Simulation summary

We ran r2SCAN on Co3Al(11-20) surface (No. 187) (d_slab = 6.4 Å) and found that its magnetization M is 1.29 μ_B/atom. When Mn2PtPd(110) surface (No. 47) (d_slab = 8.9 Å) is calculated with PBEsol+DMFT (remark: not the ground state), the largest paramagnetic-state d-shell local moment at long times is 4.092 Bohr magnetons and the maximum instantaneous local moment of a d shell is 4.164 Bohr magnetons. When NaTaN2(110) surface (No. 122) (d_slab = 11.3 Å) is calculated with LDA (remark: doubtful: it includes the strain energy of another functional's geometry), the surface energy σ is 2.07 J/m2. We ran PET-OMat-S (machine-learned potential) on a neutral Cd vacancy (site 4 of 7) in Cd7HgS8 (P3m1) (48-atom cell, from the pure elements) and found that its formation enthalpy is 3.70 eV. When In on the P site (InP) in Mg2PN3 (No. 36) (site fraction 1/8) is calculated with r2SCAN, the substitution energy E_sub is 7.54 eV. We ran PBEsol+DMFT on Mg3Rh2NiIn3 (P-62m) and found that its computed energy band gap is 0.00 eV. We ran r2SCAN+rVV10 on Hf on the Mn site (HfMn) in MnCo2Al4 (No. 166) (site fraction 1/6) and found that its N(E) within ~0.4 eV of E_F is 0.415 states/eV per atom, its spin polarisation near the Fermi level is -4.36 %, its M_tot per cell is 3.268 Bohr magnetons and its largest single-site spin moment (m_max) is 3.360 Bohr magnetons. We ran PBEsol on PdPt3Ge2 (No. 26) (remark: without LO-TO splitting) and found that its highest optical phonon frequency at Γ is 283 cm⁻¹.